Relaxed structures from a DFT study of interstitial H near the interface of amorphous SiO2 on monolayer MoS2

They can include metastable forms and reference structures, such as a clean host or a free molecule. Learned potentials proposed many of the starting structures, and made any amorphous part.

A periodic cell (H17Mo32O172S64Si82, net moment 1 μB), relaxed in HSE06+D3(BJ):
367
Lattice="12.6898 10.9897 0 -12.6898 10.9897 0 0 0 22.2049" pbc="T T T"
S -5.561 5.548 1.538
S -2.385 5.552 1.539
S 0.755 5.581 1.503
S 3.983 5.571 1.507
S -7.15 8.304 1.542
S -3.975 8.314 1.534
S -0.823 8.311 1.528
S 5.553 8.314 1.522
S 8.721 8.312 1.533
S 10.304 11.049 1.538
S -5.572 11.057 1.543
S -2.398 11.051 1.527
S 0.775 11.059 1.526
S 3.952 11.061 1.52
S 7.129 11.058 1.527
S -3.983 13.794 1.539
S -0.808 13.802 1.525
S 2.365 13.81 1.526
S 5.547 13.803 1.529
S 8.724 13.794 1.537
S -5.564 16.534 1.543
S -2.387 16.543 1.536
S 3.954 16.545 1.538
S 0.784 16.553 1.535
S -0.811 19.29 1.546
S -0.789 2.8 1.56
S 2.367 2.809 1.6
S 2.377 8.312 1.552
S -11.91 11.062 1.565
S -8.741 11.064 1.562
S -7.16 13.79 1.567
S 2.377 19.296 1.576
Mo 2.366 4.709 3.008
Mo 0.776 1.878 3.129
Mo -3.972 4.636 3.072
Mo -0.805 4.645 3.076
Mo -5.553 7.384 3.066
Mo -2.396 7.391 3.069
Mo 0.766 7.4 3.06
Mo 3.969 7.392 3.058
Mo 7.137 7.39 3.06
Mo -10.323 10.136 3.099
Mo -7.148 10.134 3.084
Mo -3.983 10.134 3.071
Mo -0.81 10.14 3.064
Mo 5.539 10.148 3.06
Mo 8.708 10.133 3.069
Mo 2.367 10.153 3.064
Mo -8.73 12.87 3.127
Mo -5.561 12.882 3.089
Mo -2.391 12.881 3.068
Mo 0.782 12.887 3.061
Mo 3.954 12.89 3.057
Mo 7.129 12.885 3.069
Mo 10.3 12.878 3.083
Mo -7.15 15.628 3.086
Mo -3.971 15.625 3.074
Mo -0.804 15.633 3.066
Mo 2.368 15.631 3.074
Mo 5.54 15.628 3.072
Mo -2.396 18.374 3.074
Mo 0.775 18.373 3.084
Mo 3.96 18.366 3.083
Mo -0.812 21.115 3.086
S -0.82 2.832 4.611
S -5.557 5.553 4.606
S -2.395 5.56 4.606
S 0.785 5.57 4.598
S 3.945 5.566 4.597
S -7.133 8.285 4.599
S -3.978 8.301 4.607
S -0.809 8.311 4.605
S 2.369 8.312 4.59
S 5.552 8.305 4.582
S 8.706 8.302 4.606
S -11.927 11.022 4.638
S -8.724 11.033 4.629
S -5.558 11.047 4.621
S -2.399 11.044 4.592
S 10.279 11.037 4.604
S 0.779 11.06 4.603
S 3.951 11.07 4.593
S 7.121 11.055 4.604
S -7.13 13.809 4.637
S -3.964 13.796 4.617
S -0.798 13.807 4.585
S 2.369 13.795 4.603
S 5.539 13.795 4.605
S 8.711 13.796 4.614
S -2.391 16.54 4.607
S 0.776 16.539 4.615
S 3.956 16.534 4.616
S -5.554 16.552 4.608
S -0.815 19.281 4.62
S 2.368 19.282 4.624
S 2.368 2.678 4.79
H -10.322 12.7 5.767
H -7.8 8.853 6.749
H 4.891 8.885 6.711
O -1.516 1.359 7.108
O -1.551 12.378 7.103
H -0.838 6.686 7.229
H -0.836 17.695 7.245
O -8.083 9.568 7.326
O 4.611 9.597 7.293
H -1.88 11.555 7.466
H 10.76 11.563 7.47
O -1.699 3.957 7.679
H -2.476 8.304 7.701
O -3.016 9.108 7.736
O 9.673 9.114 7.743
O -1.697 14.961 7.678
H -2.476 19.3 7.709
O -1.622 6.633 7.779
O -1.625 17.637 7.787
O 0.649 2.72 7.911
O 0.644 13.719 7.911
Si -0.983 2.556 8.039
O -5.508 9.841 7.998
O 7.182 9.843 7.998
Si -0.986 13.557 8.038
Si -7.046 10.092 8.44
Si 5.638 10.092 8.427
Si -1.838 5.26 8.636
Si -1.837 16.26 8.639
Si -4.284 9.069 8.731
Si 8.402 9.071 8.735
O -7.401 11.645 8.704
O 5.294 11.64 8.722
O -9.589 13.12 8.861
O 3.105 13.124 8.871
O -4.685 7.559 9.14
O 8.003 7.56 9.143
Si 1.548 2.32 9.212
O -3.335 5.323 9.225
Si 1.55 13.314 9.203
O -3.334 16.317 9.229
O -6.045 5.381 9.5
Si -8.129 12.817 9.519
Si 4.564 12.82 9.523
O -7.191 14.117 9.459
O 5.509 14.115 9.456
O -6.043 16.367 9.502
O -1.286 2.223 9.613
O -1.289 13.219 9.612
O 0.922 11.895 9.748
O 0.923 0.9 9.754
O -0.685 5.127 9.758
Si -4.637 6.104 9.802
O -7.196 9.285 9.825
O 5.473 9.254 9.793
O -0.682 16.128 9.759
Si -4.637 17.095 9.806
O -3.958 9.839 10.109
O 8.725 9.84 10.115
O 4.083 5.148 10.271
Si -7.138 15.49 10.299
Si 5.555 15.487 10.297
O 4.082 16.126 10.272
O 1.306 3.449 10.363
O 1.664 6.033 10.44
O -1.502 10.745 10.414
O 11.186 10.739 10.416
Si -0.544 12.045 10.447
O 1.307 14.442 10.358
O 1.669 17.028 10.439
Si -0.545 1.048 10.451
Si 0.587 4.861 10.706
Si 0.591 15.853 10.703
O 3.69 18.629 10.73
O 3.668 7.647 10.753
Si 4.53 8.945 11.042
Si -3.002 10.699 11.043
Si 9.687 10.696 11.047
Si 3.141 6.18 11.063
Si -8.157 8.942 11.053
O -3.578 12.22 11.139
O 9.117 12.22 11.142
O -8.295 12.524 11.099
O 4.406 12.539 11.108
Si 3.148 17.169 11.057
O -9.223 10.129 11.301
O 3.478 10.144 11.289
O -4.55 6.051 11.418
O -4.551 17.042 11.422
O -6.817 15.338 11.886
O 5.879 15.337 11.885
O -0.244 1.446 11.99
O -2.115 5.969 12.003
O -0.24 12.437 11.989
O -2.114 16.955 12.005
Si -8.945 11.483 12.141
Si 3.752 11.491 12.14
O -3.515 3.651 12.204
O -3.52 14.64 12.205
O 0.188 4.981 12.287
O 5.499 8.777 12.333
O 0.193 15.973 12.285
Si -3.522 5.273 12.378
O -7.205 8.764 12.354
O -5.689 13.134 12.438
Si -4.069 13.128 12.387
O 7.007 13.133 12.441
Si 8.626 13.129 12.389
Si -3.522 16.262 12.38
O -2.979 10.077 12.543
O 0.761 10.054 12.518
O 9.714 10.077 12.547
O 0.755 21.044 12.52
O 3.112 5.925 12.67
O -10.326 12.113 12.677
O 2.368 12.115 12.675
O 3.121 16.926 12.666
O -0.156 7.599 12.758
O -0.158 18.588 12.759
Si -0.792 6.124 12.909
Si -11.851 11.637 12.887
Si 0.843 11.638 12.883
Si -0.79 17.111 12.909
Si -6.612 14.289 13.087
Si 6.081 14.288 13.087
O -7.917 11.071 13.324
O 4.774 11.07 13.326
Si 0.704 8.754 13.47
Si -6.902 9.824 13.544
Si 5.793 9.825 13.535
O -5.386 10.342 13.542
O 7.307 10.348 13.545
Si 0.702 19.743 13.472
O 2.21 8.188 13.706
O -3.603 12.312 13.726
O 9.095 12.314 13.728
O -8.004 13.77 13.736
O 4.688 13.768 13.735
O 2.21 19.182 13.705
Si -3.831 10.694 13.788
Si 8.863 10.697 13.792
O -3.796 5.587 13.926
O -3.793 16.575 13.929
Si 2.778 6.707 14.045
Si 2.781 17.702 14.042
O 0.427 0.864 14.421
O 0.431 11.854 14.417
O -5.796 14.904 14.353
O 6.893 14.904 14.354
O -1.264 5.984 14.454
O -1.26 16.97 14.454
O 1.615 5.978 14.929
O 4.147 6.813 14.911
O -7.162 9.091 14.945
O 5.536 9.078 14.928
O 0.075 9.27 14.884
O 1.619 16.969 14.924
O 4.149 17.809 14.911
O 0.074 20.258 14.887
Si -2.764 6.038 15.078
Si -2.76 17.027 15.079
O -3.325 10.073 15.17
O 9.37 10.076 15.174
Si -8.591 13.834 15.249
Si 4.099 13.833 15.247
O 2.845 3.824 15.259
O 2.847 14.815 15.255
O -3.34 7.471 15.535
O -3.333 18.463 15.533
Si 0.294 10.726 15.567
Si 0.296 21.713 15.57
Si 4.827 7.95 15.83
Si -7.865 7.952 15.838
O -9.067 12.387 15.768
O 3.619 12.386 15.765
Si 1.823 4.797 16.02
Si -5.893 14.667 15.952
Si 6.796 14.665 15.953
Si 1.825 15.788 16.015
O -2.742 5.006 16.317
Si -3.437 8.9 16.267
Si 9.256 8.9 16.269
O -7.462 14.421 16.259
O 5.227 14.417 16.26
O -2.739 15.998 16.319
O -11.016 10.706 16.401
O 1.666 10.709 16.405
O -5.061 13.344 16.408
O 7.629 13.342 16.408
O 0.534 3.915 16.494
O -0.898 11.195 16.504
O 11.8 11.19 16.514
O 0.535 14.906 16.488
O -9.015 8.665 16.721
O 3.68 8.674 16.708
O -5.289 4.907 16.818
O -5.287 15.899 16.816
O -6.748 7.384 16.881
O 5.94 7.384 16.878
Si -9.987 11.81 16.96
Si 2.7 11.812 16.96
O -4.83 9.127 17.087
O 7.861 9.125 17.084
O -2.172 8.927 17.25
O -2.172 19.916 17.256
O 2.454 5.422 17.379
O 2.454 16.413 17.375
Si -3.811 4.902 17.526
Si -3.809 15.893 17.526
O -3.056 12.097 17.577
O 9.636 12.099 17.574
O 1.904 2.011 17.694
O 1.905 13.005 17.694
Si -4.295 13.083 17.824
Si 8.396 13.081 17.823
Si 0.638 3.017 17.866
Si -6.009 8.389 17.94
Si 6.68 8.388 17.936
Si -1.505 11.807 17.857
Si 11.186 11.807 17.863
Si 0.637 14.009 17.861
O -9.046 11.036 18.014
O 3.641 11.037 18.012
Si -8.83 9.436 18.134
Si 3.86 9.437 18.125
O -0.691 2.176 18.213
O -0.691 13.167 18.206
O -3.697 3.514 18.338
O -3.697 14.504 18.338
O -3.501 6.124 18.503
O -7.241 9.295 18.534
O 5.449 9.297 18.527
O -3.502 17.115 18.504
O -0.02 8.498 18.707
Si -1.532 9.079 18.722
O -0.022 19.493 18.72
Si -1.536 20.07 18.73
H -5.878 11.789 18.773
H 6.815 11.785 18.773
Si 2.114 5.236 18.968
O -1.421 10.68 19.027
O 11.262 10.681 19.035
O -5.307 12.536 18.955
O 7.386 12.532 18.955
Si 2.112 16.226 18.964
O 1.006 4.038 19.065
O -9.965 8.844 19.113
O 2.726 8.837 19.1
O 1.001 15.032 19.06
O -5.267 7.795 19.244
O 7.42 7.796 19.242
H 3.964 4.13 19.567
O 1.51 6.581 19.588
Si 1.312 8.181 19.589
H 3.961 15.117 19.561
O 1.512 17.572 19.585
Si 1.312 19.171 19.598
Si -3.795 7.22 19.653
O -2.577 8.3 19.698
Si -3.8 18.21 19.654
O -2.581 19.289 19.704
O 3.454 4.903 19.806
O 3.451 15.89 19.803
O 0.952 8.761 21.044
O -3.859 6.578 21.122
O -3.868 17.566 21.123
O 0.955 19.74 21.058
H -4.65 6.117 21.406
H -4.662 17.111 21.407
H 1.606 8.674 21.746
H 1.613 19.656 21.755

A periodic cell (H17Mo32O172S64Si82, charge -1), relaxed in HSE06+D3(BJ):
367
Lattice="12.6898 10.9897 0 -12.6898 10.9897 0 0 0 22.2049" pbc="T T T"
S -8.705 11.031 1.404
S -5.516 11.076 1.437
S -3.909 13.834 1.448
S -7.053 13.858 1.397
S -0.752 2.835 1.512
S 2.371 2.859 1.508
S -5.527 5.57 1.481
S -2.348 5.577 1.488
S 0.826 5.574 1.514
S 3.967 5.561 1.506
S -7.109 8.311 1.456
S -3.934 8.332 1.468
S -0.779 8.325 1.487
S 2.413 8.321 1.516
S 5.578 8.32 1.487
S 8.767 8.342 1.486
S -11.872 11.108 1.518
S -2.343 11.077 1.459
S 0.82 11.078 1.479
S 3.99 11.076 1.475
S 7.167 11.075 1.481
S 10.348 11.075 1.491
S -0.752 13.833 1.468
S 2.407 13.832 1.474
S 5.581 13.823 1.475
S 8.754 13.82 1.481
S -5.513 16.575 1.474
S -2.327 16.583 1.48
S 0.83 16.583 1.482
S 3.99 16.564 1.477
S -0.764 19.331 1.504
S 2.412 19.32 1.51
Mo -8.642 12.898 2.843
Mo -3.94 4.662 3.018
Mo -0.782 4.679 3.035
Mo -5.519 7.414 2.999
Mo -2.365 7.416 3.017
Mo 0.804 7.424 3.03
Mo 3.993 7.401 3.029
Mo 7.184 7.412 3.01
Mo -10.269 10.175 3.015
Mo -7.112 10.163 2.966
Mo -3.942 10.162 2.987
Mo -0.771 10.164 3.012
Mo 2.405 10.169 3.022
Mo 5.576 10.164 3.014
Mo 8.75 10.16 3.022
Mo -5.509 12.918 2.965
Mo -2.345 12.912 2.997
Mo 0.825 12.911 3.011
Mo 3.992 12.911 3.007
Mo 7.163 12.908 3.017
Mo 10.326 12.908 3.027
Mo -7.094 15.641 2.995
Mo -3.92 15.655 3
Mo -0.754 15.662 3.012
Mo 2.41 15.657 3.021
Mo 5.574 15.651 3.015
Mo -2.347 18.406 3.026
Mo 0.823 18.403 3.031
Mo 4.001 18.393 3.011
Mo -0.764 21.159 3.042
Mo 0.819 1.95 3.091
Mo 2.377 4.654 3.093
S -5.528 5.587 4.546
S -7.103 8.343 4.517
S -3.953 8.343 4.54
S 5.592 8.32 4.535
S -5.535 11.09 4.505
S -2.373 11.076 4.523
S 3.99 11.092 4.544
S -8.682 11.157 4.484
S -7.141 13.794 4.491
S -3.939 13.819 4.53
S -0.762 13.832 4.529
S -5.512 16.557 4.535
S -2.347 16.564 4.547
S -0.805 2.856 4.565
S -2.375 5.591 4.561
S 0.784 5.613 4.584
S 4.025 5.569 4.565
S -0.786 8.341 4.56
S 2.405 8.335 4.561
S 8.752 8.326 4.559
S -11.852 11.067 4.581
S 0.814 11.084 4.553
S 7.159 11.078 4.554
S 10.322 11.071 4.555
S 2.409 13.821 4.551
S 5.575 13.822 4.552
S 8.74 13.824 4.562
S 0.823 16.57 4.564
S 3.997 16.57 4.556
S -0.763 19.317 4.571
S 2.424 19.33 4.552
S 2.231 2.942 4.829
H 1.278 3.491 5.675
H -7.751 9.026 6.566
H 4.956 8.988 6.604
O -1.61 1.395 7.112
H -0.959 6.62 7.093
O -1.442 12.336 7.069
H -0.962 17.599 7.089
O 4.649 9.635 7.247
O -8.072 9.619 7.252
H 10.86 11.506 7.424
H -1.975 11.603 7.38
O -1.71 3.957 7.693
H -2.48 8.314 7.703
O -3.022 9.115 7.749
O -1.699 14.933 7.671
H -2.464 19.29 7.717
O -1.637 6.629 7.773
O 9.702 9.114 7.778
O -1.638 17.604 7.77
O 0.622 2.698 7.928
O 0.664 13.727 7.917
O -5.512 9.849 8.004
O 7.201 9.844 8.02
Si -0.963 13.538 8.018
Si -1.012 2.548 8.051
Si -7.063 10.092 8.405
Si 5.649 10.087 8.418
Si -1.847 5.264 8.639
Si -1.844 16.232 8.629
Si -4.294 9.073 8.737
Si 8.417 9.062 8.749
O -7.398 11.636 8.744
O 5.311 11.628 8.767
O -9.599 13.111 8.887
O 3.115 13.113 8.894
O 8.015 7.546 9.138
Si 1.536 2.304 9.218
O -3.337 5.327 9.249
O -4.692 7.562 9.152
Si 1.557 13.304 9.21
O -3.336 16.29 9.238
O -6.049 5.383 9.517
Si -8.135 12.815 9.534
Si 4.574 12.815 9.547
O -7.201 14.119 9.469
O 5.511 14.116 9.476
O -6.047 16.363 9.51
O -1.299 2.212 9.63
O -1.29 13.191 9.587
O 0.927 11.881 9.741
O 0.914 0.886 9.77
O -0.695 5.134 9.765
Si -4.642 6.11 9.814
O -7.262 9.229 9.753
O 5.436 9.204 9.751
O -0.695 16.104 9.759
Si -4.636 17.082 9.804
O -3.973 9.84 10.121
O 8.723 9.813 10.145
O 4.083 5.154 10.295
Si -7.141 15.488 10.311
Si 5.552 15.489 10.313
O 4.08 16.132 10.288
O 1.29 3.438 10.367
O -1.504 10.725 10.412
O 11.182 10.728 10.434
Si -0.544 12.024 10.43
O 1.301 14.424 10.372
O 1.656 17.009 10.444
Si -0.553 1.041 10.465
O 1.659 6.022 10.453
Si 0.576 4.852 10.708
Si 0.578 15.835 10.704
O 3.643 7.646 10.807
O 3.648 18.63 10.78
Si -8.173 8.942 11.027
Si 4.526 8.942 11.032
Si -3.002 10.693 11.044
Si 3.129 6.17 11.089
Si 9.684 10.685 11.062
O -3.567 12.219 11.144
O -8.291 12.539 11.122
O 4.412 12.549 11.136
Si 3.129 17.158 11.075
O 9.109 12.209 11.152
O -9.219 10.143 11.289
O 3.489 10.154 11.279
O -4.558 6.057 11.432
O -4.554 17.039 11.422
O -6.814 15.331 11.898
O 5.872 15.338 11.903
O -0.249 1.435 12.006
O -2.12 5.972 12.009
O -0.243 12.417 11.974
O -2.12 16.961 12.005
Si -8.943 11.485 12.147
Si 3.752 11.489 12.15
O -3.52 3.65 12.202
O -3.518 14.639 12.209
O 0.178 4.969 12.291
O -7.18 8.786 12.302
O 5.521 8.796 12.306
O 0.179 15.961 12.287
Si -3.526 5.272 12.381
O -5.685 13.126 12.44
Si -4.065 13.125 12.39
O 7.004 13.133 12.449
Si 8.623 13.128 12.394
Si -3.526 16.261 12.38
O 0.769 10.04 12.521
O -2.972 10.075 12.547
O 0.763 21.035 12.533
O 9.718 10.077 12.568
O 3.087 5.9 12.695
O -10.326 12.109 12.687
O 2.363 12.107 12.681
O 3.094 16.898 12.682
O -0.151 7.588 12.764
O -0.153 18.582 12.764
Si -0.795 6.116 12.911
Si -11.85 11.629 12.897
Si 0.837 11.626 12.877
Si -0.795 17.108 12.908
Si -6.61 14.276 13.096
Si 6.079 14.285 13.1
O -7.922 11.058 13.332
O 4.762 11.057 13.342
Si 0.707 8.744 13.478
Si -6.893 9.817 13.52
Si 5.8 9.823 13.528
O -5.382 10.349 13.535
O 7.306 10.366 13.547
Si 0.704 19.735 13.484
O 2.21 8.175 13.726
O -3.597 12.311 13.73
O 9.096 12.321 13.737
O -8.005 13.763 13.747
O 2.208 19.165 13.724
Si -3.827 10.693 13.789
Si 8.862 10.704 13.805
O 4.69 13.763 13.755
O -3.795 5.578 13.932
O -3.799 16.577 13.928
Si 2.774 6.693 14.069
Si 2.774 17.682 14.058
O 0.43 0.855 14.432
O 0.417 11.846 14.41
O -5.786 14.88 14.362
O 6.897 14.896 14.366
O -1.261 5.976 14.457
O -1.265 16.971 14.453
O 4.159 6.797 14.911
O -7.139 9.048 14.904
O 5.56 9.05 14.91
O 0.071 9.264 14.887
O 4.151 17.785 14.912
O 0.072 20.252 14.897
O 1.623 5.982 14.981
O 1.617 16.957 14.952
Si -2.76 6.029 15.081
Si -2.764 17.027 15.077
O -3.325 10.067 15.17
O 9.357 10.081 15.189
O 2.85 3.828 15.28
Si -8.592 13.83 15.263
Si 4.106 13.826 15.27
O 2.851 14.804 15.283
O -3.332 7.464 15.536
O -3.337 18.464 15.532
Si 0.293 10.723 15.566
Si 0.297 21.707 15.583
Si -7.852 7.937 15.822
Si 4.843 7.936 15.824
O -9.077 12.385 15.777
O 3.635 12.378 15.789
Si -5.891 14.65 15.963
Si 6.804 14.658 15.965
Si 1.83 15.778 16.045
Si 1.839 4.794 16.066
O -2.736 4.993 16.314
Si -3.437 8.894 16.268
Si 9.252 8.897 16.276
O -7.458 14.409 16.265
O 5.236 14.413 16.277
O -2.735 15.993 16.312
O -11.016 10.695 16.413
O 1.674 10.704 16.391
O -5.069 13.324 16.431
O 7.638 13.337 16.422
O 0.546 3.916 16.533
O -0.886 11.194 16.515
O 11.8 11.191 16.523
O 0.541 14.895 16.517
O -8.996 8.675 16.691
O 3.697 8.674 16.69
O -5.28 4.903 16.826
O -5.278 15.886 16.815
O -6.742 7.373 16.873
O 5.95 7.371 16.878
Si -9.988 11.803 16.975
Si 2.705 11.797 16.971
O -4.831 9.116 17.081
O 7.859 9.117 17.097
O -2.173 8.929 17.25
O -2.172 19.914 17.254
O 2.477 5.406 17.428
O 2.459 16.402 17.404
Si -3.799 4.897 17.529
Si -3.801 15.883 17.524
O -3.045 12.095 17.582
O 9.638 12.087 17.595
O 1.892 1.99 17.713
O 1.909 12.986 17.71
Si -4.288 13.072 17.84
Si 8.404 13.078 17.839
Si 0.641 3.007 17.9
Si -6.007 8.376 17.939
Si 6.682 8.369 17.947
Si -1.498 11.8 17.87
Si 11.19 11.798 17.878
Si 0.646 13.995 17.887
O -9.039 11.023 18.015
O 3.631 11.01 18.027
Si -8.826 9.422 18.119
Si 3.861 9.411 18.124
O -0.695 2.171 18.233
O -0.683 13.155 18.23
O -3.685 3.512 18.345
O -3.676 14.497 18.334
O -3.483 6.128 18.489
O -7.242 9.274 18.53
O 5.447 9.272 18.536
O -3.494 17.114 18.489
O -0.022 8.487 18.695
Si -1.533 9.07 18.724
O -0.022 19.47 18.699
Si -1.532 20.056 18.729
H 6.848 11.769 18.816
H -6.003 11.932 18.769
Si 2.114 5.22 19.01
O -1.415 10.669 19.035
O 11.273 10.665 19.041
O -5.27 12.508 18.984
O 7.389 12.542 18.973
Si 2.116 16.218 18.995
O 1.002 4.025 19.102
O -9.966 8.811 19.077
O 2.727 8.783 19.079
O 1.018 15.011 19.088
O -5.264 7.779 19.238
O 7.422 7.778 19.25
O 1.47 6.561 19.615
Si 1.302 8.165 19.588
O 1.502 17.562 19.602
Si 1.311 19.163 19.587
Si -3.792 7.208 19.652
O -2.576 8.291 19.698
H 3.928 15.083 19.669
Si -3.793 18.192 19.656
O -2.579 19.277 19.699
O 3.488 4.842 19.764
O 3.454 15.895 19.838
H 3.513 4.838 20.722
O 0.955 8.788 21.025
O 0.953 19.771 21.027
O -3.851 6.544 21.106
O -3.842 17.533 21.112
H -4.658 6.145 21.438
H -4.634 17.102 21.441
H 1.593 8.696 21.741
H 1.598 19.696 21.739
